Computed values

According to r²SCAN, Er<sub>4</sub>Cu(C<sub>2</sub>O<sub>4</sub>)<sub>2</sub>(HPO<sub>3</sub>)<sub>4</sub>(OH)·7H<sub>2</sub>O (#1) (remark: 4f levels left out) has a calculated energy gap of 2.2 eV.